{"formula": "Lu₂Pd₂Ge", "sg": "Immm", "xc": "SCAN", "remark": "doubtful: it includes the strain energy of another functional's geometry", "enthalpy of formation [eV/atom]": -0.95}
{"formula": "LaPdNiZn", "sg": "R3m", "xc": "PBEsol", "enthalpy of formation [eV/atom]": -0.51}
{"formula": "LaScPd2", "sg": "P4/mmm", "xc": "MACE-MPA-0 (machine-learned potential)", "enthalpy of formation [eV/atom]": -0.81}
{"formula": "NbSb₄", "sg": "C2/c", "xc": "HSE06", "enthalpy of formation [eV/atom]": 0.00}
{"formula": "CsCaCuSe₂", "sg": "Cmme", "xc": "PET-OMat-S (machine-learned potential)", "enthalpy of formation [eV/atom]": -1.14}
{"formula": "anatase-type SnO2", "sg": "I41/amd", "measured": "SnO2 (rutile, P42/mnm): formation enthalpy = -138.8 kcal/mol", "xc": "SCAN", "enthalpy of formation [eV/atom]": -1.85}
{"formula": "ordered LaCoSn₀.₅Si₀.₅", "sg": "P4mm", "xc": "r²SCAN", "enthalpy of formation [eV/atom]": -0.53}
{"formula": "Bi3AlTe6", "sg": "R3m", "xc": "r2SCAN+D3(BJ)", "enthalpy of formation [eV/atom]": -0.28}
{"formula": "Ir₂Pt", "sg": "I4/mmm", "xc": "HSE06", "enthalpy of formation [eV/atom]": 0.05}
{"formula": "KScSe₂", "sg": "R-3m", "xc": "PET-OMAD-S (machine-learned potential)", "enthalpy of formation [eV/atom]": -1.63}
{"formula": "Ba₄Te₃O", "sg": "Pm-3m", "xc": "PBEsol", "enthalpy of formation [eV/atom]": -1.68}
{"formula": "Rb₅NaSOTe", "sg": "P4mm", "xc": "r²SCAN", "enthalpy of formation [eV/atom]": -1.13}